With DFT (PBEsol), we obtain for cerium-doped Pca2_1 HfO2 (6.25% of cation sites) with the dopants filling neighbouring cation planes perpendicular to the polar c axis successively (relaxed lattice, Hf30Ce2O64 simulation cell) a mean static permittivity (at fixed strain) of 23.7, a static permittivity along the long axis a (at fixed strain) of 21.0, a static permittivity along b (at fixed strain) of 25.8 and a static permittivity along the polar axis c (at fixed strain) of 24.2.

With DFT (r2SCAN), we obtain for tetragonal (P42/nmc) HfO2 with N on 3.12% of the anion sites and F on 3.12% of the anion sites (relaxed lattice, Hf32O60N2F2 simulation cell) (remark: the same calculation in r2SCAN+rVV10 missed its lab check; the tetragonal cell is distorted, and is tetragonal only on average) a mean static permittivity (at fixed strain) of 29.0, a lowest principal static permittivity (at fixed strain) of 19.1, a middle principal static permittivity (at fixed strain) of 32.0 and a highest principal static permittivity (at fixed strain) of 35.7.